First-principles data

compound & symmetry & functional & result \\
\hline
La2Pt3CuAs4 & P-4m2 & r2SCAN meta-GGA & per-atom electron population of the occupied La(5d) states 2.1; normalized first moment of the occupied La 5d projected density of states about E_F -3.19 eV; per-atom electron population of the occupied La(4f) states 0.2; normalized first moment of the occupied La 4f projected density of states about E_F -1.99 eV; per-atom electron population of the occupied Pt(5d) states 8.8; normalized first moment of the occupied Pt 5d projected density of states about E_F -4.08 eV \\
La3Pd3Pt & Imm2, #44 & r2SCAN meta-GGA & abs. cross section per particle volume (small sphere in water, 400–700 nm) 15 μm²/μm³; abs. cross section per particle volume (small sphere in water, 700–1350 nm) 7.3 μm²/μm³ \\
La2GeSi & Amm2, #38 & r2SCAN meta-GGA & La-5d N(E_F) per eV per La atom 0.91; La-4f N(E_F) per eV per La atom 0.082; Ge-4s N(E_F) per eV per Ge atom 0.012; Ge-4p N(E_F) per eV per Ge atom 0.23; Si-3p N(E_F) per eV per Si atom 0.23 \\
AuBr2 & P-1, #2 & r2SCAN+rVV10 & mean Bader basin volume V_Bader of Au 22.0 Å3; mean Bader basin volume V_Bader of Br 31.3 Å3 \\